DFT results

W3Co3Ge2Si [P-62m] | PBEsol | density 12.91 g/cm³ | mean distance to the nearest neighbour 2.385 Å | lattice constant a 5.983 Å | lattice constant c 3.741 Å | mean distance from the W site to its 15 nearest neighbours 2.822 Å
Re2MoO9 [P4/mmm] | LDA | density 6.400 g/cm³ | mean distance to the nearest neighbour 1.869 Å | lattice constant a 3.754 Å | lattice constant c 11.27 Å | mean distance from the Re site to its 6 nearest neighbours 1.874 Å
α-CsCl [Pm-3m], under biaxial strain of +1.5% in the (001) plane | PBE | density 3.663 g/cm³ | mean distance to the nearest neighbour 3.674 Å | shortest distance from Cl to its first shell of neighbours 3.674 Å | longest distance from Cl to its first shell of neighbours 3.674 Å | strain normal to the (001) plane -0.454 %; vs observed: unstrained CsCl (CsCl type, Pm-3m): density 3.988 g/cm³
Ga3 Lu1 O6 [Cm] | PBE | density 6.310 g/cm³ | mean distance to the nearest neighbour 1.898 Å | lattice constant a 11.81 Å | lattice constant b 3.256 Å | lattice constant c 7.012 Å | β of the conventional cell 110.4 °
ordered In0.5Al0.5O [I4mm], pressure: 8 GPa | r2SCAN+D3(BJ) | density 5.154 g/cm³ | mean distance to the nearest neighbour 1.943 Å | mean distance from the In site to its 4 nearest neighbours 2.192 Å
Be2 C1 Ge1 [P63/mmc] | PBE | density 3.811 g/cm³ | mean distance to the nearest neighbour 2.083 Å | lattice constant a 2.966 Å | lattice constant c 11.75 Å | mean distance from the Be site to its 3 nearest neighbours 1.799 Å
Hf1 O8 Si3 [C2], pressure: 9 GPa | PBEsol | density 5.716 g/cm³ | mean distance to the nearest neighbour 1.662 Å | mean distance from the Hf site to its 4 nearest neighbours 2.071 Å
Al1 Co2 Rh1 [Immm] | PBEsol | density 8.608 g/cm³ | mean distance to the nearest neighbour 2.468 Å | lattice constant a 2.831 Å | lattice constant b 4.045 Å | lattice constant c 8.346 Å | mean distance from the Rh site to its 12 nearest neighbours 2.630 Å